According to r²SCAN, AgCu2PSe4 (I-42m) has an a of 5.790 Å and a c of 10.38 Å.
According to LDA, a neutral Al-on-La antisite in La3VAlS7 (P63) (24-atom cell, from the pure elements) (remark: not the ground state; doubtful: it includes the strain energy of another functional's geometry) has a defect formation enthalpy ΔH_f of 4.5 eV.
At the AM05 level, Ta substituting for Ti (site 1 of 3) in Ti10Ga6C (P-31m) (10% Ta) shows an electronic density of states near the Fermi level (within about 0.4 eV) of 0.856 states/eV per atom.
According to PBEsol, neutral antisite Ni on the Mn sublattice in MnNi2Zn (Fm-3m) (32 atoms per supercell) has an electronic density of states near the Fermi level (within about 0.4 eV) of 0.638 states/eV per atom, a DOS spin polarization near E_F of -21.37 %, a total spin moment per cell of 30.81 Bohr magnetons and a maximum local spin moment of 3.282 Bohr magnetons.
According to BEEF-vdW, a P-on-Se substitution (site 4 of 7) in TiSn3SSe7 (P3m1) (substitution level 1/28) (remark: doubtful: the moment doesn't fit the electron count, so bands are partly filled on this k-mesh) has a calculated E_LUMO − E_HOMO of 0.000 eV.
At the HSE06 level, a (11-20)-oriented GaPbIO6 surface (P312) (5.2 Å slab) shows an ionisation energy of 7.5 eV.
According to PBEsol+DMFT, a Si-on-P substitution in FePS (P2_1/c) (dopant: Si, 12.5%) has a largest persistent d-electron local moment in the paramagnet of 0.651 Bohr magnetons and a largest instantaneous d-shell magnetic moment of 1.767 Bohr magnetons.
At the PET-MAD-S 1.6 (machine-learned potential) level, LaCu2P2 (P4/nmm) shows an E_form of -0.8 eV per atom.
At the HISS level, a (0 1 0)-oriented Co4Pt3Ni surface (Immm) (9.3 Å slab) shows a calculated electronic band gap of 0.0 eV.
According to r²SCAN, a (1 1 0)-oriented CrFeSi surface (F-43m) (9.4 Å slab) has a surface energy σ of 3.0 J/m².
According to HSE06, InNO2 (P3_121) has a m_e* of 0.78 m₀.
At the HSE06+D3 level, a neutral O-site vacancy (site 4 of 6) in Mg3CdSn2O6 (Pm) (24 atoms per supercell) shows a calculated widest band gap in the vicinity of the Fermi level of 1.235 eV, a calculated E_LUMO − E_HOMO of 0.571 eV, a total spin moment per cell of 0.000 Bohr magnetons and a maximum local spin moment of 0.000 Bohr magnetons.
According to vdW-DF-cx, a (0 1 0)-oriented Ca3Pt4Si2 surface (C2/m) (8.5 Å slab) has an electronic density of states near the Fermi level (within about 0.2 eV) of 0.511 states/eV per atom.
At the r2SCAN+rVV10 level, the (010) surface of NiWO4 (P2/c) (16.9 Å film) (remark: not the ground state) shows an E_vac − E_CBM of 6.2 eV.
According to HSE06, neutral interstitial Ag in Mg5RhAg (P4/mmm) (28 atoms per supercell) has an electronic density of states near the Fermi level (within about 0.4 eV) of 0.348 states/eV per atom.
According to r²SCAN, a (1 0 0)-oriented MgZn4Se4Te surface (Imm2) (8.2 Å slab) has a surface energy σ of 0.4 J/m².
According to r²SCAN, an Al-on-Pt substitution in NbSnPtS6 (P3m1) (substitution level 1/4) has an electronic density of states near the Fermi level (within about 0.4 eV) of 0.413 states/eV per atom.
According to r2SCAN+SOC, Sc9Bi3CN2 (P-3m1) has an E_form of -1.0 eV per atom.
According to PBEsol, Pd substituting for Ni (6-fold site) in YbNi4B (P6/mmm) (1 in 24) (remark: doubtful) has a maximum local spin moment of 0.253 Bohr magnetons.
At the OFR2 level, neutral antisite As on the Pt sublattice in PtSbAs (P2_13) (48-atom simulation cell, with respect to the elemental phases) (remark: doubtful: it includes the strain energy of another functional's geometry) shows a defect formation enthalpy ΔH_f of 2.6 eV.
According to PBEsol+DMFT, a (1 0 0)-oriented LuCoH3 surface (Cmcm) (5.3 Å slab) has a largest persistent d-electron local moment in the paramagnet of 0.983 Bohr magnetons and a largest instantaneous d-shell magnetic moment of 1.563 Bohr magnetons.
At the r2SCAN+D4 level, K2AgAuS2 (C2/m) shows an average volume per atom of 26 Å³/atom.
At the GAM level, an Al-on-Ga substitution (5-fold site) in SrAu2Ga2 (Cmme) (substitution level 1/12) shows an electronic density of states near the Fermi level (within about 0.4 eV) of 0.441 states/eV per atom.
At the HSE06 level, Zr4ZnGa (P4/mcc) shows an electronic density of states near the Fermi level (within about 0.4 eV) of 0.899 states/eV per atom.